Computed values

* P substituting for Ni at the Σ5 (210)[001] symmetric tilt grain boundary in fluorite NiSi2, X_Ni substitutional at the GB, distance to GB plane 2.6 Å, one X atom per 1.30 nm²: DFT-r2SCAN (remark: not checked against measurements; a lower, rearranged form isn't counted) segregation energy from a substitutional site in bulk NiSi2 (negative if bound) -0.81 eV